Crystal	Space group	Method	Magnetic moment [Bohr magnetons per atom]
Zr2FeOs3	R-3m	PBE	0.25
LaFe3Ge	P4/nmm	r²SCAN	0.00
SrVTcB6	Imm2	r²SCAN	0.00
ScAlCO	R-3m	r²SCAN	0.00